With MACE-MPA-0 (machine-learned potential), we obtain for tetragonal Sn<sub>2</sub>TiMnLa (space group No. 119) a volume of 23.6 Å³/atom.

With GGA-PBEsol, we obtain for tetragonal GaAlV<sub>6</sub> (space group No. 115) an energy of formation of -0.17 eV/atom.